First-principles data

PbSiGe2 (Amm2, orthorhombic) (ε_[100] = -0.8%, uniaxial) was studied in PET-OMat-S (machine-learned potential), where its strain-induced change in total energy equals 0.348 meV per atom and its uniaxial normal stress (compression negative) equals -0.505 GPa.

Within rigid-ion Morse (force field), delafossite CuAlO2 (R-3m) (+3% uniaxial strain along [1-100], other dimensions held) is found to have a strain-induced change in total energy of 7.319 meV per atom and a uniaxial normal stress (compression negative) of 7.600 GPa.

Within DFT (PBEsol), Na2SiMoN4 (I-4, tetragonal) (+1.5% equibiaxial strain in (001)) is found to have a strain-induced change in total energy of 2.013 meV per atom and a mean in-plane stress (negative in compression) of 1.577 GPa.

ZnMg2O3 (I4/mmm, tetragonal) (-0.5% equibiaxial strain in (100)) was studied in MACE-MPA-0 (machine-learned potential), where its strain-induced change in total energy equals 0.509 meV per atom and its mean in-plane stress (negative in compression) equals -1.668 GPa.

Co3MnHf2 (R-3m, rhombohedral) (-0.5% equibiaxial strain in (0001)) was studied in DFT-LDA, where its strain-induced change in total energy equals 0.746 meV per atom and its mean in-plane stress (negative in compression) equals -1.793 GPa.

ordered Mg0.25Hg0.75Se0.75Te0.25 (P3m1, trigonal) (+3% equibiaxial strain in (11-20)) was studied in PET-MAD-S 1.6+D3(BJ) (machine-learned potential), where its strain-induced change in total energy equals 11.05 meV per atom and its mean in-plane stress (negative in compression) equals 1.978 GPa.

InPd7 (I4/mmm, tetragonal) (ε_[001] = -1.5%, uniaxial) was studied in r2SCAN meta-GGA (remark: doubtful), where its strain-induced change in total energy equals 0.820 meV per atom.

C6Cl4S4 (P21/c, monoclinic) (uniaxial ε_[001] = +2.4%, ε⊥ = 0) was studied in SevenNet-l3i5+D3(BJ) (machine-learned potential) (remark: doubtful: it relaxed to a cell whose proportions differ from the given one's by over 8%), where its strain-induced change in total energy equals 0.470 meV per atom and its uniaxial normal stress (compression negative) equals 0.307 GPa.

Within r²SCAN+D3(BJ), ZnBeSeTe (Pmm2, orthorhombic) (-2% equibiaxial strain in (010)) is found to have a strain-induced change in total energy of 8.271 meV per atom and a mean in-plane stress (negative in compression) of -2.816 GPa.

Within SevenNet-0 (machine-learned potential), Ni4Ti3Ge2Si2 (Immm, orthorhombic) (-1% equibiaxial strain in (001)) is found to have a strain-induced change in total energy of 2.205 meV per atom and a mean in-plane stress (negative in compression) of -2.689 GPa.

InZr6Hf (Amm2, orthorhombic) (ε_[001] = -1.6%, uniaxial) was studied in PET-OMat-S (machine-learned potential), where its strain-induced change in total energy equals 1.800 meV per atom and its uniaxial normal stress (compression negative) equals -1.601 GPa.

Within SevenNet-l3i5 (machine-learned potential), LaFeO3 (Imma) (-0.8% biaxial strain in the (001) plane) is found to have a strain-induced change in total energy of 1.256 meV per atom and a mean in-plane stress (negative in compression) of -2.006 GPa.

Within r2SCAN meta-GGA, BaAg2GeSSe3 (Cm) (-2.25% uniaxial strain along [100], other dimensions held) is found to have a strain-induced change in total energy of 2.115 meV per atom and a uniaxial normal stress (compression negative) of -1.081 GPa.

Ni2Co3IrRu2 (Pmmm, orthorhombic) (+1.5% equibiaxial strain in (001)) was studied in PET-OMat-S (machine-learned potential), where its strain-induced change in total energy equals 5.204 meV per atom and its mean in-plane stress (negative in compression) equals 4.446 GPa.

rutile SnO2 (-1.5% equibiaxial strain in (100)) was studied in rigid-ion Morse (force field), where its strain-induced change in total energy equals 5.582 meV per atom and its mean in-plane stress (negative in compression) equals -5.051 GPa.

Within PET-OMat-S (machine-learned potential), TiCoScSi2 (C2/m, monoclinic) (+3% equibiaxial strain in (100)) is found to have a strain-induced change in total energy of 20.16 meV per atom and a mean in-plane stress (negative in compression) of 6.851 GPa.

Within MACE-MPA-0 (machine-learned potential), hexagonal close-packed Ni ((10-10) in-plane biaxial strain of -3%, no out-of-plane cell relaxation) is found to have a strain-induced change in total energy of 31.50 meV per atom and a mean in-plane stress (negative in compression) of -16.78 GPa.

Within MACE-MPA-0 (machine-learned potential), Nb3Si2 (P4/mbm, tetragonal) (-0.8% equibiaxial strain in (100)) is found to have a strain-induced change in total energy of 2.439 meV per atom and a mean in-plane stress (negative in compression) of -3.159 GPa.

Sn2Rb2O3 (R-3m, rhombohedral) (+1.2% shear deformation between [1-100] and [0001]) was studied in SevenNet-l3i5+D3(BJ) (machine-learned potential), where its strain-induced change in total energy equals 0.130 meV per atom and its τ equals 0.152 GPa.

ZnCd5SSe5 (P3m1, trigonal) (-3% equibiaxial strain in (0001)) was studied in r2SCAN meta-GGA (remark: doubtful: two programs disagree under PBEsol), where its strain-induced change in total energy equals 14.12 meV per atom.

Within r2SCAN meta-GGA, Rh7Ti (Fm-3m, cubic) (+2% equibiaxial strain in (110)) (remark: doubtful) is found to have a strain-induced change in total energy of 18.57 meV per atom.

GaNi2Y (P63/mmc, hexagonal) (-4.5% equibiaxial strain in (0001)) was studied in PET-OMat-S (machine-learned potential), where its strain-induced change in total energy equals 53.15 meV per atom and its mean in-plane stress (negative in compression) equals -11.81 GPa.

Within r2SCAN meta-GGA, ordered In0.25Al0.75P0.75Sb0.25 (Pmm2, orthorhombic) (ε_[001] = -1%, uniaxial) is found to have a strain-induced change in total energy of 0.541 meV per atom and a uniaxial normal stress (compression negative) of -0.719 GPa.

fcc Rh (-1% equibiaxial strain in (110)) was studied in SevenNet-0 (machine-learned potential), where its strain-induced change in total energy equals 2.954 meV per atom and its mean in-plane stress (negative in compression) equals -3.337 GPa.